Calculated properties

Within PBEsol, hexagonal close-packed elemental ruthenium (+1.5% [0001] uniaxial strain) (remark: doubtful) is found to have an E$_{strained}$ − E$_{unstrained}$ of 5.175 meV/atom. Within r2SCAN, Au$_2$InAlS$_2$Se$_2$ (C2) (-1% biaxial strain parallel to (010)) is found to have an E$_{strained}$ − E$_{unstrained}$ of 1.054 meV/atom and an average in-plane normal stress (+ tensile, − compressive) of -0.684 GPa. Within SevenNet-l3i5 (machine-learned potential), Cs$_2$GeF$_2$Cl$_4$ (I4/mmm) ((001) biaxial strain, ε$_∥$ = +3%, ε$_⊥$ = 0) is found to have an E$_{strained}$ − E$_{unstrained}$ of 2.396 meV/atom and an average in-plane normal stress (+ tensile, − compressive) of 0.394 GPa. Within r2SCAN, ScGaAlN$_3$ (Imm2) (-2% biaxial strain parallel to (001)) is found to have an E$_{strained}$ − E$_{unstrained}$ of 13.93 meV/atom and an average in-plane normal stress (+ tensile, − compressive) of -11.55 GPa. Within PET-OMAD-S+D3(BJ) (machine-learned potential), InAl$_4$As$_2$Sb$_3$ (Cm) (+1% [010] uniaxial strain) is found to have an E$_{strained}$ − E$_{unstrained}$ of 0.577 meV/atom and a σ$_{uniaxial}$ (tensile > 0) of 0.715 GPa. ZnCdSSe (Cm) (+0.5% biaxial strain parallel to (001)) was studied in r2SCAN, where its E$_{strained}$ − E$_{unstrained}$ equals 0.317 meV/atom and its average in-plane normal stress (+ tensile, − compressive) equals 0.419 GPa. Within LDA, magnesium carbodiimide (R$\bar{3}$m) (+1% [0001] uniaxial strain) is found to have an E$_{strained}$ − E$_{unstrained}$ of 1.213 meV/atom and a σ$_{uniaxial}$ (tensile > 0) of 3.705 GPa. silicon(IV) selenide (I$\bar{4}$2d) ((001) biaxial strain, ε$_∥$ = +3.6%, ε$_⊥$ = 0) was studied in PET-OMat-S (machine-learned potential), where its E$_{strained}$ − E$_{unstrained}$ equals 7.402 meV/atom and its average in-plane normal stress (+ tensile, − compressive) equals 1.076 GPa. Within PET-OMat-S (machine-learned potential), L21 TaCo$_2$Ga ((001) biaxial strain, ε$_∥$ = -3.6%, ε$_⊥$ = 0) is found to have an E$_{strained}$ − E$_{unstrained}$ of 47.55 meV/atom and an average in-plane normal stress (+ tensile, − compressive) of -16.88 GPa. Within PBEsol, BaAg2TiF8 (P2/m) (-1.5% biaxial strain in the (100) plane) is found to have an E$_{strained}$ − E$_{unstrained}$ of 1.704 meV/atom and an average in-plane normal stress (+ tensile, − compressive) of -1.210 GPa. La$_6$Al$_2$O (Fm$\bar{3}$m) (+1.5% [110] uniaxial strain) was studied in MACE-MPA-0 (machine-learned potential), where its E$_{strained}$ − E$_{unstrained}$ equals 1.033 meV/atom and its σ$_{uniaxial}$ (tensile > 0) equals 0.775 GPa. RbIn$_4$I$_5$ (I4/m) (+0.75% biaxial strain parallel to (001)) was studied in LDA, where its E$_{strained}$ − E$_{unstrained}$ equals 0.718 meV/atom and its average in-plane normal stress (+ tensile, − compressive) equals 0.400 GPa. KInC$_2$O$_6$ (R$\bar{3}$) (+1.6% biaxial strain parallel to (0001)) was studied in PBEsol, where its E$_{strained}$ − E$_{unstrained}$ equals 2.334 meV/atom and its average in-plane normal stress (+ tensile, − compressive) equals 1.778 GPa. CsRbSn$_2$O$_3$ (R$\bar{3}$m) (-2.4% biaxial strain parallel to (10$\bar{1}$0)) was studied in r2SCAN+D3(BJ), where its E$_{strained}$ − E$_{unstrained}$ equals 5.753 meV/atom and its average in-plane normal stress (+ tensile, − compressive) equals -1.643 GPa. Within PET-MAD-S 1.6 (machine-learned potential), plumbic oxide (I4$_1$/amd) (-1.5% biaxial strain parallel to (100)) is found to have an E$_{strained}$ − E$_{unstrained}$ of 4.688 meV/atom and an average in-plane normal stress (+ tensile, − compressive) of -3.280 GPa. Within mBEEF, SrPdF$_6$ (Fm$\bar{3}$m) (+1% biaxial strain parallel to (001)) is found to have an E$_{strained}$ − E$_{unstrained}$ of 1.266 meV/atom and an average in-plane normal stress (+ tensile, − compressive) of 1.300 GPa.